Simulation summary

DFT (PBEsol) gives tetragonal Co4NiSi5 (cobalt nickel silicide) (P4/m) a DOS within ~0.2 eV of EF of 0.583 states/eV per atom, a spin polarization around the Fermi energy of 0.08 % and a largest atomic spin magnetic moment of 0.147 μ_B.
vdW-DF-cx gives tetragonal SrRhIrGe2 (strontium rhodium iridium germanide) (I-4m2) a DOS within ~0.2 eV of EF of 0.283 states/eV per atom.
optB88-vdW gives tetragonal Hf-Fe-Ir compound Hf4FeIr3 (I4/mmm) a DOS within ~0.2 eV of EF of 0.707 states/eV per atom, a spin polarization around the Fermi energy of 7.46 % and a largest atomic spin magnetic moment of 1.389 μ_B.
DFT (LDA) predicts that tetragonal Cu-Au-Sn compound CuAuSn (I4/mmm) ((001) in-plane biaxial strain of +2%) has a DOS within ~0.2 eV of EF of 0.296 states/eV per atom and an average of the two in-plane principal stresses (tension taken as positive) of 2.089 GPa.
AM05 gives orthorhombic Ni-Pt-Cu-Al compound NiPtCuAl3 (Pmm2) a DOS within ~0.2 eV of EF of 0.448 states/eV per atom.
PBEsol+D3(BJ)+SOC predicts that cubic Ba4AsS3 (Pm-3m) has a DOS within ~0.2 eV of EF of 0.516 states/eV per atom.
HISS gives trigonal Fe-Mn compound Fe2Mn (P-3m1) a DOS within ~0.2 eV of EF of 0.376 states/eV per atom, a spin polarization around the Fermi energy of -56.99 % and a largest atomic spin magnetic moment of 3.714 μ_B.
DFT (PBEsol) gives Zr6IrSb2 (P-62m) (+1.2% biaxial strain in the (0001) plane) a DOS within ~0.2 eV of EF of 0.709 states/eV per atom, an E_strain of 4.175 meV per atom and an average of the two in-plane principal stresses (tension taken as positive) of 2.750 GPa.
PBEsol+SOC gives hexagonal Hf2CAs (P6_3/mmc) a DOS within ~0.2 eV of EF of 0.568 states/eV per atom.
DFT (PBEsol) gives tetragonal Ag2TlSe2 (silver thallium selenide) (I4/mmm) a DOS within ~0.2 eV of EF of 0.673 states/eV per atom.
DFT (PBEsol) predicts that tetragonal Ag-Au compound Ag5Au2 (I4/mmm) (remark: doubtful: the k-mesh, or the interpolation on it, may be too coarse) has a DOS within ~0.2 eV of EF of 0.238 states/eV per atom.
DFT (r2SCAN) gives LaPt2Ga2 (P4/nmm) a DOS within ~0.2 eV of EF of 0.698 states/eV per atom.
DFT (r2SCAN) predicts that tetragonal Hf-Ni compound HfNi8 (I4/mmm) has a DOS within ~0.2 eV of EF of 0.940 states/eV per atom, a spin polarization around the Fermi energy of -67.76 % and a largest atomic spin magnetic moment of 0.540 μ_B.
r²SCAN+D4 predicts that In2B2NAs3 (Amm2) (at 6 GPa) (remark: doubtful) has a DOS within ~0.2 eV of EF of 0.406 states/eV per atom.
LAK predicts that orthorhombic V3PbC (vanadium lead carbide) (Cmcm) has a DOS within ~0.2 eV of EF of 0.576 states/eV per atom.
DFT (PBEsol) gives monoclinic Fe2LuYCGe2 (Cm) a DOS within ~0.2 eV of EF of 0.522 states/eV per atom.
DFT (r2SCAN) predicts that tetragonal Mn-Ir compound Mn3Ir4 (I4/mmm) has a DOS within ~0.2 eV of EF of 0.825 states/eV per atom, a spin polarization around the Fermi energy of 35.59 % and a largest atomic spin magnetic moment of 3.064 μ_B.
DFT (LDA) gives monoclinic ZrTiTe4 (zirconium titanium telluride) (P2/m) (uniaxial strain ε = +1% along [001]) a DOS within ~0.2 eV of EF of 0.383 states/eV per atom, an E_strain of 0.718 meV per atom and a uniaxial stress σ (positive in tension) of 0.823 GPa.
DFT (r2SCAN) predicts that orthorhombic LuFeGe2 (lutetium iron germanide) (Cmcm) has a DOS within ~0.2 eV of EF of 0.764 states/eV per atom.
DFT (LDA) gives orthorhombic Sr-Ca-Ir-Al compound SrCaIr2Al6 (Amm2) a DOS within ~0.2 eV of EF of 0.523 states/eV per atom.
DFT (r2SCAN) gives Mg3Y2Co2 (C2/m) (+4.5% biaxial strain in the (010) plane) a DOS within ~0.2 eV of EF of 0.737 states/eV per atom, an E_strain of 12.80 meV per atom and an average of the two in-plane principal stresses (tension taken as positive) of 1.937 GPa.
WC gives tetragonal Ti-Zn-Ga compound Ti2ZnGa (P4/mmm) ((001) in-plane biaxial strain of +2.4%) a DOS within ~0.2 eV of EF of 0.895 states/eV per atom and an average electron speed at the Fermi level of 2.433 10⁵ m/s.
DFT (PBEsol) gives tetragonal VTl2I5Br (I4mm) (in the unit cell of Cs2VI5Br) (remark: doubtful: it relaxed to a cell whose proportions differ from the given one's by over 8%) a DOS within ~0.2 eV of EF of 0.748 states/eV per atom, a spin polarization around the Fermi energy of 92.71 % and a largest atomic spin magnetic moment of 1.156 μ_B.
optB86b-vdW+SOC gives tetragonal MnPt2Sb (manganese platinum antimonide) (I4/mmm) (in the unit cell of MnRh2Sb) a DOS within ~0.2 eV of EF of 0.683 states/eV per atom, a largest atomic spin magnetic moment of 3.530 μ_B and a largest absolute orbital contribution to an atom's magnetic moment of 0.028 μ_B.